First-principles data

With EAM (force field), we obtain for Co2PtCu8 (space group No. 12) a modulus of rigidity (Hill average) of 57.76 GPa, a Young's modulus (Voigt–Reuss–Hill average) of 152.8 GPa, a Voigt-Reuss-Hill Poisson ratio ν_VRH of 0.323, an isotropic aggregate VP of 4.546 km/s, a polycrystalline transverse sound velocity of 2.326 km/s and a Debye temperature derived from elastic moduli of 342.6 K. Calculations on manganese fluorotitanate (space group No. 225) with PBEsol yield a modulus of rigidity (Hill average) of 30.30 GPa, a Young's modulus (Voigt–Reuss–Hill average) of 80.95 GPa, a single-crystal elastic constant C11 of 184.3 GPa, a single-crystal elastic constant C12 of 31.30 GPa, a single-crystal elastic constant C44 of 14.42 GPa and a largest local spin magnetic moment μ_spin of 4.518 μB. With PET-OMAD-S (machine-learned potential), we obtain for Au4Ga3Bi3 (space group P3m1) (on the lattice of Au4Ga3Sb3) a modulus of rigidity (Hill average) of 8.55 GPa, a Young's modulus (Voigt–Reuss–Hill average) of 24.98 GPa, a single-crystal elastic constant C11 of 125.1 GPa, a single-crystal elastic constant C12 of 95.74 GPa, a single-crystal elastic constant C13 of 92.71 GPa and a single-crystal elastic constant C33 of 129.8 GPa. With PET-OMat-S (machine-learned potential), we obtain for LaCo2GeSb (space group No. 129) a modulus of rigidity (Hill average) of 42.12 GPa, a Young's modulus (Voigt–Reuss–Hill average) of 111.4 GPa, a single-crystal elastic constant C11 of 167.9 GPa, a single-crystal elastic constant C12 of 57.57 GPa, a single-crystal elastic constant C13 of 85.33 GPa and a single-crystal elastic constant C33 of 151.6 GPa. With MACE-MPA-0 (machine-learned potential), we obtain for VFeIrNi (space group Pmmm) a modulus of rigidity (Hill average) of 130.7 GPa, a Young's modulus (Voigt–Reuss–Hill average) of 331.7 GPa, a Voigt-Reuss-Hill Poisson ratio ν_VRH of 0.269, an isotropic aggregate VP of 5.881 km/s, a polycrystalline transverse sound velocity of 3.308 km/s and a Debye temperature derived from elastic moduli of 473.1 K. With PET-OMAD-S (machine-learned potential), we obtain for AuCd5 (space group P21/m) (remark: doubtful: it relaxed to a cell whose proportions differ from the given one's by over 8%) a modulus of rigidity (Hill average) of 8.03 GPa, a Young's modulus (Voigt–Reuss–Hill average) of 23.20 GPa, a Voigt-Reuss-Hill Poisson ratio ν_VRH of 0.445, an isotropic aggregate VP of 2.758 km/s, a polycrystalline transverse sound velocity of 0.866 km/s and a Debye temperature derived from elastic moduli of 108.8 K. Calculations on SnSi5 (space group No. 13) with GFN1-xTB (tight binding) yield a modulus of rigidity (Hill average) of 39.39 GPa, a Young's modulus (Voigt–Reuss–Hill average) of 102.2 GPa, a Voigt-Reuss-Hill Poisson ratio ν_VRH of 0.297, a HV (empirical estimate) of 5.947 GPa, an isotropic aggregate VP of 6.656 km/s and a polycrystalline transverse sound velocity of 3.575 km/s. With PET-OMat-S (machine-learned potential), we obtain for SrPdCuZn (space group No. 160) a modulus of rigidity (Hill average) of 20.11 GPa, a Young's modulus (Voigt–Reuss–Hill average) of 52.85 GPa, a single-crystal elastic constant C11 of 104.2 GPa, a single-crystal elastic constant C12 of 50.88 GPa, a single-crystal elastic constant C13 of 18.94 GPa and a single-crystal elastic constant C33 of 65.17 GPa. With PBEsol+U, we obtain for Sr3CdO4 (space group Pm-3m) a modulus of rigidity (Hill average) of 59.14 GPa, a Young's modulus (Voigt–Reuss–Hill average) of 148.4 GPa, a single-crystal elastic constant C11 of 193.7 GPa, a single-crystal elastic constant C12 of 54.71 GPa and a single-crystal elastic constant C44 of 53.08 GPa. With PBEsol, we obtain for Mg3Zn2Se2Te3 (space group No. 44) a modulus of rigidity (Hill average) of 15.47 GPa, a Young's modulus (Voigt–Reuss–Hill average) of 41.70 GPa, a Voigt-Reuss-Hill Poisson ratio ν_VRH of 0.348, an isotropic aggregate VP of 3.906 km/s and a polycrystalline transverse sound velocity of 1.887 km/s. Calculations on rock-salt HgS (space group Fm-3m) with MACE-MPA-0 (machine-learned potential) yield a modulus of rigidity (Hill average) of 20.24 GPa, a Young's modulus (Voigt–Reuss–Hill average) of 55.31 GPa, a single-crystal elastic constant C11 of 91.76 GPa, a single-crystal elastic constant C12 of 57.56 GPa, a single-crystal elastic constant C44 of 22.65 GPa and a Voigt-Reuss-Hill Poisson ratio ν_VRH of 0.366. Calculations on CrPd2Cu6 (space group No. 12) with MACE-MPA-0 (machine-learned potential) yield a modulus of rigidity (Hill average) of 47.93 GPa, a Young's modulus (Voigt–Reuss–Hill average) of 128.6 GPa, a Voigt-Reuss-Hill Poisson ratio ν_VRH of 0.342, an isotropic aggregate VP of 4.694 km/s, a polycrystalline transverse sound velocity of 2.300 km/s and a Debye temperature derived from elastic moduli of 325.8 K. Calculations on MoCo4Pt (space group No. 216) with MACE-MPA-0 (machine-learned potential) yield a modulus of rigidity (Hill average) of 103.1 GPa, a Young's modulus (Voigt–Reuss–Hill average) of 267.3 GPa, a single-crystal elastic constant C11 of 344.4 GPa, a single-crystal elastic constant C12 of 156.2 GPa, a single-crystal elastic constant C44 of 109.5 GPa and a Voigt-Reuss-Hill Poisson ratio ν_VRH of 0.296. Calculations on Ti3PdPt2Si3 (space group P3m1) with MACE-MPA-0 (machine-learned potential) yield a modulus of rigidity (Hill average) of 29.58 GPa, a Young's modulus (Voigt–Reuss–Hill average) of 82.15 GPa, a single-crystal elastic constant C11 of 169.9 GPa, a single-crystal elastic constant C12 of 104.2 GPa, a single-crystal elastic constant C13 of 99.96 GPa and a single-crystal elastic constant C33 of 158.6 GPa. With PET-OMat-S (machine-learned potential), we obtain for CdSrPBr (space group No. 160) a modulus of rigidity (Hill average) of 18.87 GPa, a Young's modulus (Voigt–Reuss–Hill average) of 43.09 GPa, a single-crystal elastic constant C11 of 68.84 GPa, a single-crystal elastic constant C12 of 15.09 GPa, a single-crystal elastic constant C13 of 2.24 GPa and a single-crystal elastic constant C33 of 26.86 GPa. With EAM (force field), we obtain for ZrTaMo4 (space group Cmmm) a modulus of rigidity (Hill average) of 91.27 GPa, a Young's modulus (Voigt–Reuss–Hill average) of 241.6 GPa, a Voigt-Reuss-Hill Poisson ratio ν_VRH of 0.324, an isotropic aggregate VP of 5.687 km/s, a polycrystalline transverse sound velocity of 2.903 km/s and a Debye temperature derived from elastic moduli of 378.4 K. With PET-OMat-S (machine-learned potential), we obtain for Sm2YMn4Sn4 (space group No. 71) a modulus of rigidity (Hill average) of 33.61 GPa, a Young's modulus (Voigt–Reuss–Hill average) of 85.01 GPa, a Voigt-Reuss-Hill Poisson ratio ν_VRH of 0.265, an isotropic aggregate VP of 3.801 km/s, a polycrystalline transverse sound velocity of 2.151 km/s and a Debye temperature derived from elastic moduli of 252.2 K. Calculations on LaAu5 (space group No. 216) with SevenNet-0 (machine-learned potential) yield a modulus of rigidity (Hill average) of 15.18 GPa, a Young's modulus (Voigt–Reuss–Hill average) of 43.45 GPa, a single-crystal elastic constant C11 of 118.9 GPa, a single-crystal elastic constant C12 of 97.65 GPa, a single-crystal elastic constant C44 of 19.26 GPa and a Voigt-Reuss-Hill Poisson ratio ν_VRH of 0.431. Calculations on Ca3AsClBr2 (space group No. 123) with PBEsol yield a modulus of rigidity (Hill average) of 25.20 GPa, a Young's modulus (Voigt–Reuss–Hill average) of 62.15 GPa, a single-crystal elastic constant C11 of 94.21 GPa, a single-crystal elastic constant C12 of 13.01 GPa and a single-crystal elastic constant C13 of 11.35 GPa. With EAM (force field), we obtain for Co2Ag2Cu (space group No. 107) a modulus of rigidity (Hill average) of 39.31 GPa, a Young's modulus (Voigt–Reuss–Hill average) of 106.9 GPa, a single-crystal elastic constant C11 of 186.6 GPa, a single-crystal elastic constant C12 of 78.70 GPa, a single-crystal elastic constant C13 of 118.5 GPa and a single-crystal elastic constant C33 of 139.2 GPa. With EAM (force field), we obtain for Fe5Pt4Pd (space group Pmmm) a modulus of rigidity (Hill average) of 58.03 GPa, a Young's modulus (Voigt–Reuss–Hill average) of 158.9 GPa, a Voigt-Reuss-Hill Poisson ratio ν_VRH of 0.369, an isotropic aggregate VP of 4.316 km/s, a polycrystalline transverse sound velocity of 1.967 km/s and a Debye temperature derived from elastic moduli of 281.4 K. With MACE-MPA-0 (machine-learned potential), we obtain for NaPbCoH6 (space group Cm) (remark: doubtful: it relaxed to a cell whose proportions differ from the given one's by over 8%) a modulus of rigidity (Hill average) of 9.28 GPa, a Young's modulus (Voigt–Reuss–Hill average) of 23.85 GPa, a Voigt-Reuss-Hill Poisson ratio ν_VRH of 0.285, an isotropic aggregate VP of 2.670 km/s, a polycrystalline transverse sound velocity of 1.463 km/s and a Debye temperature derived from elastic moduli of 208.9 K. With PBEsol, we obtain for NbAg7 (space group No. 225) (remark: doubtful: the cells may be in different spin or electronic states, so their differences needn't come from the stated change) a modulus of rigidity (Hill average) of 36.68 GPa, a Young's modulus (Voigt–Reuss–Hill average) of 100.3 GPa, a single-crystal elastic constant C11 of 152.9 GPa, a single-crystal elastic constant C12 of 113.8 GPa and a single-crystal elastic constant C44 of 55.78 GPa. With CHGNet 0.3.0 (machine-learned potential), we obtain for lanthanum mononitride (space group No. 225) (on the lattice of ThN) a modulus of rigidity (Hill average) of 40.14 GPa, a Young's modulus (Voigt–Reuss–Hill average) of 110.8 GPa, a single-crystal elastic constant C11 of 205.7 GPa, a single-crystal elastic constant C12 of 127.8 GPa, a single-crystal elastic constant C44 of 40.96 GPa and a Voigt-Reuss-Hill Poisson ratio ν_VRH of 0.380. Calculations on Ti4CoZn3 (space group P4/mmm) with PET-OMat-S (machine-learned potential) yield a modulus of rigidity (Hill average) of 32.67 GPa, a Young's modulus (Voigt–Reuss–Hill average) of 89.84 GPa, a single-crystal elastic constant C11 of 146.2 GPa, a single-crystal elastic constant C12 of 103.4 GPa, a single-crystal elastic constant C13 of 112.1 GPa and a single-crystal elastic constant C33 of 130.6 GPa. With PET-OMAD-S (machine-learned potential), we obtain for In7As3Bi4 (space group R3m) a modulus of rigidity (Hill average) of 15.83 GPa, a Young's modulus (Voigt–Reuss–Hill average) of 42.05 GPa, a single-crystal elastic constant C11 of 62.91 GPa, a single-crystal elastic constant C12 of 29.93 GPa, a single-crystal elastic constant C13 of 27.24 GPa and a single-crystal elastic constant C33 of 73.32 GPa. With PET-OMat-S (machine-learned potential), we obtain for CoRhAl (space group No. 156) a modulus of rigidity (Hill average) of 83.70 GPa, a Young's modulus (Voigt–Reuss–Hill average) of 214.2 GPa, a single-crystal elastic constant C11 of 270.4 GPa, a single-crystal elastic constant C12 of 115.0 GPa, a single-crystal elastic constant C13 of 89.33 GPa and a single-crystal elastic constant C33 of 332.9 GPa. Calculations on Mg4Zn3CdS8 (space group No. 5) with PET-MAD-S 1.6 (machine-learned potential) yield a modulus of rigidity (Hill average) of 24.45 GPa, a Young's modulus (Voigt–Reuss–Hill average) of 65.14 GPa, a Voigt-Reuss-Hill Poisson ratio ν_VRH of 0.332, an isotropic aggregate VP of 5.553 km/s, a polycrystalline transverse sound velocity of 2.783 km/s and a Debye temperature derived from elastic moduli of 332.8 K. Calculations on HfCuGeSi (space group No. 129) with MACE-MPA-0 (machine-learned potential) yield a modulus of rigidity (Hill average) of 76.74 GPa, a Young's modulus (Voigt–Reuss–Hill average) of 191.0 GPa, a single-crystal elastic constant C11 of 212.7 GPa, a single-crystal elastic constant C12 of 91.09 GPa, a single-crystal elastic constant C13 of 90.11 GPa and a single-crystal elastic constant C33 of 162.7 GPa. Calculations on In4NP3 (space group No. 156) with PET-OMat-S (machine-learned potential) yield a modulus of rigidity (Hill average) of 30.77 GPa, a Young's modulus (Voigt–Reuss–Hill average) of 79.79 GPa, a single-crystal elastic constant C11 of 106.0 GPa, a single-crystal elastic constant C12 of 47.03 GPa, a single-crystal elastic constant C13 of 37.47 GPa and a single-crystal elastic constant C33 of 133.2 GPa. Calculations on NaNbSe2 (space group P-6m2) with MACE-MPA-0 (machine-learned potential) yield a modulus of rigidity (Hill average) of 42.01 GPa, a Young's modulus (Voigt–Reuss–Hill average) of 105.5 GPa, a single-crystal elastic constant C11 of 155.4 GPa, a single-crystal elastic constant C12 of 59.68 GPa, a single-crystal elastic constant C13 of 31.28 GPa and a single-crystal elastic constant C33 of 108.7 GPa. Calculations on MgZnSi (space group P63/mmc) with PET-OMat-S (machine-learned potential) yield a modulus of rigidity (Hill average) of 34.85 GPa, a Young's modulus (Voigt–Reuss–Hill average) of 88.13 GPa, a single-crystal elastic constant C11 of 157.7 GPa, a single-crystal elastic constant C12 of 77.85 GPa, a single-crystal elastic constant C13 of 13.46 GPa and a single-crystal elastic constant C33 of 87.22 GPa.